Computed values

vdW-DF3-opt2 gives the (10-11) surface of Pb3Ca5 (P63/mcm) (13.0-Å-thick slab) (remark: doubtful: it includes the strain energy of another functional's geometry) a surface energy γ of 0.68 J/m2. HSE06 hybrid DFT predicts that a P atom occupying a C lattice site in AlTi3C2 MAX phase (site fraction 1/16) has a DOS near E_F (about ±0.4 eV) of 0.239 states/eV per atom. vdW-DF2 gives Fe substituting for Zn in stannite Cu2ZnGeSe4 (I-42m) (1 in 4) a substitution energy E_sub of 0.90 eV. mBEEF predicts that the (100) surface of AuRbS2 (Cmcm) (14.2-Å-thick slab) has an E_vac − E_CBM of 3.81 eV.